DFT-HSE06 gives a neutral indium vacancy defect in tetragonal BiIn2Sb (I-42d) (32-atom supercell, elemental reference states) (remark: doubtful: it includes the strain energy of another functional's geometry) a formation enthalpy of 2.64 eV.